According to RPBE, sphalerite (zinc monosulfide) (remark: doubtful: it includes the strain energy of another functional's geometry) has an E − E(P63mc, form 1) of -2.77 meV/atom.